First-principles data

Zn2FeIrO6 [P2_1/c], 193Ir nuclear gamma resonance (NGR) spectrum | r2SCAN | quadrupole splitting (Ir) -2.28 mm/s | field gradient Vzz (Ir) -12.9 ×10²¹ V/m² | field gradient's asymmetry (Ir) 0.96
Ni3IrTe8 [C2/m], 193Ir nuclear gamma resonance (NGR) spectrum | r2SCAN+rVV10 | quadrupole splitting (Ir) 1.45 mm/s | field gradient Vzz (Ir) 9.36 ×10²¹ V/m² | field gradient's asymmetry (Ir) 0.19
Pd3AuO6 [Cmmm], 197Au nuclear gamma resonance (NGR) spectrum | r2SCAN | quadrupole splitting (Au) -2.19 mm/s | field gradient Vzz (Au) -19.9 ×10²¹ V/m² | field gradient's asymmetry (Au) 0.48
Ni2Au2Zn3 [C2/m], 197Au nuclear gamma resonance (NGR) spectrum | r2SCAN | quadrupole splitting (Au) 0.92 mm/s | field gradient Vzz (Au) 8.70 ×10²¹ V/m² | field gradient's asymmetry (Au) 0.01
Pd3AuSn [C2/c], 197Au Mössbauer spectrum | r2SCAN | quadrupole splitting (Au) 0.93 mm/s | field gradient Vzz (Au) 7.86 ×10²¹ V/m² | field gradient's asymmetry (Au) 0.84
Tb5Au2Bi [I4/mcm], 197Au nuclear gamma resonance (NGR) spectrum | r2SCAN | quadrupole splitting (Au) -1.83 mm/s | field gradient Vzz (Au) -16.0 ×10²¹ V/m² | field gradient's asymmetry (Au) 0.70
Sc3Ir2CuAl3 [P-62m], 193Ir Mössbauer spectrum | r2SCAN | quadrupole splitting (Ir) 4.57 mm/s | field gradient Vzz (Ir) 29.7 ×10²¹ V/m² | field gradient's asymmetry (Ir) 0.00
SrIrGaSn [R3m], 193Ir Mössbauer spectrum | r2SCAN | quadrupole splitting (Ir) 2.83 mm/s | field gradient Vzz (Ir) 18.3 ×10²¹ V/m² | field gradient's asymmetry (Ir) 0.00
CaScAuZn [P4mm], 197Au Mössbauer spectrum | r2SCAN | quadrupole splitting (Au) -1.50 mm/s | field gradient Vzz (Au) -14.1 ×10²¹ V/m² | field gradient's asymmetry (Au) 0.00
BaIr2Ga2 [I4/mmm], 193Ir Mössbauer spectrum | r2SCAN | quadrupole splitting (Ir) 3.82 mm/s | field gradient Vzz (Ir) 24.8 ×10²¹ V/m² | field gradient's asymmetry (Ir) 0.00
La2IrAuC [P4/mmm], 197Au nuclear gamma resonance (NGR) spectrum | r2SCAN | quadrupole splitting (Au) -0.75 mm/s | field gradient Vzz (Au) -7.07 ×10²¹ V/m² | field gradient's asymmetry (Au) 0.00
Mg6Ir2Au [P-3m1], 193Ir nuclear gamma resonance (NGR) spectrum | r2SCAN | quadrupole splitting (Ir) -0.39 mm/s | field gradient Vzz (Ir) -2.54 ×10²¹ V/m² | field gradient's asymmetry (Ir) 0.00